## monoclinic zirconium dioxide, Hᵢ center, charge +1, C1 symmetry, local vibrational mode: the 2nd highest of 2, a bend or wag of H across its bond to O
r²SCAN results
share of the mode's kinetic energy (on the defect's H): 0.88
share of the mode's kinetic energy (on an O 0.98 Å from the defect's H): 0.06

## alpha-aluminum oxide, C_Al-C_Al, charge -4, C1 symmetry, local vibrational mode: the 3rd highest of 5, mainly a stretch of O-C
r²SCAN results
share of the mode's kinetic energy (on one of the defect's two C): 0.49
share of the mode's kinetic energy (on an O 1.36 Å from the defect's C): 0.35
share of the mode's kinetic energy (on the other of the defect's two C): 0.07
share of the mode's kinetic energy (on an O 1.44 Å from the defect's C): 0.03
angle of the motion from the c axis (for one of the defect's two C): 42 degrees

## 4H-silicon carbide, C_Si-As_Si, 4H polytype, charge +1, C1 symmetry, local vibrational mode: the 4th highest of 6 found about its light atoms, mostly of atoms other than the defect's C, in a phonon gap
r²SCAN results
remark: the defect has a further local mode, which wasn't calculated
share of the mode's kinetic energy (on a C 1.67 Å from the defect's C, the higher in share of 2 such): 0.29
share of the mode's kinetic energy (on a C 1.67 Å from the defect's C, the lower in share of 2 such): 0.25
share of the mode's kinetic energy (on the defect's C): 0.09
share of the mode's kinetic energy (on a C 1.68 Å from the defect's C): 0.06
share of the mode's kinetic energy (on a nearby C): 0.03

## monoclinic hafnia, Hᵢ-Ta_Hf, charge 0, C1 symmetry, local vibrational mode: the highest of 3, mainly a stretch of Ta-H
r²SCAN results
share of the mode's kinetic energy (on the defect's H): 0.99

## β-silicon nitride, Hᵢ-P_Si, charge -2, C1 symmetry, local vibrational mode: the highest of 2, mainly a stretch of N-H
r²SCAN results
share of the mode's kinetic energy (on the defect's H): 0.93
share of the mode's kinetic energy (on an N 1.02 Å from the defect's H): 0.07
angle of the motion from the c axis (for the defect's H): 77 degrees

## alpha-quartz silicon dioxide, Hᵢ center, charge +1, C1 symmetry, local vibrational mode: the 2nd highest of 2, a bend or wag of H across its bond to O
r²SCAN results
remark: may depend on the cell's size and k-points
share of the mode's kinetic energy (on the defect's H): 0.83
share of the mode's kinetic energy (on an O 1.00 Å from the defect's H): 0.09
angle of the motion from the c axis (for the defect's H): 57 degrees

## germanium-I, Sn_Ge-Si_Ge, at the measured lattice, charge 0, C3v symmetry, local vibrational mode: the 2nd highest of 2, mainly a stretch of Sn-Si
r²SCAN results
share of the mode's kinetic energy (on the defect's Si): 0.85
share of the mode's kinetic energy (on a Sn 2.54 Å from the defect's Si): 0.09
share of the mode's kinetic energy (on a Ge 2.39 Å from the defect's Si): 0.02
angle of the motion from a ⟨111⟩ direction (for the defect's Si): 0 degrees

## wurtzite GaN (space group P63mc), interstitial N next to interstitial N, charge +2, Cs symmetry, local vibrational mode: the 4th highest of 8 found about its light atoms
r²SCAN results
remark: the defect has a further local mode, which wasn't calculated
share of the mode's kinetic energy (on an N 1.36 Å from the defect's N): 0.46
share of the mode's kinetic energy (on an N 1.34 Å from the defect's N): 0.37
share of the mode's kinetic energy (on one of the defect's two N): 0.10
share of the mode's kinetic energy (on the other of the defect's two N): 0.03

## diamond cubic silicon, Hᵢ-Cᵢ, charge 0, C1 symmetry, local vibrational mode: the 5th highest of 7
r²SCAN results
share of the mode's kinetic energy (on the defect's C): 0.69
share of the mode's kinetic energy (on a Si 1.83 Å from the defect's C): 0.13
share of the mode's kinetic energy (on a Si 1.91 Å from the defect's C): 0.08
share of the mode's kinetic energy (on a Si 1.89 Å from the defect's C): 0.05
share of the mode's kinetic energy (on the defect's H): 0.04
angle of the motion from a ⟨111⟩ direction (for the defect's C): 12 degrees

## HZO (space group Pc), Hᵢ-Ga_Hf, polar orthorhombic phase, Hf and Zr in alternate (001) planes, charge 0, C1 symmetry, local vibrational mode: the 2nd highest of 2, a bend or wag of H across its bond to O
r²SCAN results
share of the mode's kinetic energy (on the defect's H): 0.95
share of the mode's kinetic energy (on an O 0.98 Å from the defect's H): 0.03

## bixbyite indium(III) oxide (space group Ia3̄), Oᵢ-Hᵢ, charge -1, C3 symmetry, local vibrational mode: the 2nd highest of 5, a bend or wag of H across its bond to O, 2-fold degenerate
r²SCAN results
share of the mode's kinetic energy (on the defect's H): 0.94
share of the mode's kinetic energy (on the defect's O): 0.03

## wurtzite zinc(II) oxide, Hᵢ-Sn_Zn, charge +1, Cs symmetry, local vibrational mode: the 2nd highest of 4, a bend or wag of H across its bond to O
r²SCAN results
share of the mode's kinetic energy (on the defect's H): 0.93
share of the mode's kinetic energy (on an O 0.97 Å from the defect's H): 0.05
angle of the motion from the c axis (for the defect's H): 17 degrees

## IGZO (space group P2/m), Si_Ga-Si_Ga, Ga and Zn ordered in rows, charge +2, Ci but nearly C2h symmetry, local vibrational mode: the 4th highest of 8
r²SCAN results
share of the mode's kinetic energy (on an O 1.66 Å from the defect's Si, the 5th highest in share of 6 such): 0.09
share of the mode's kinetic energy (on an O 1.66 Å from the defect's Si, the 6th highest in share of 6 such): 0.09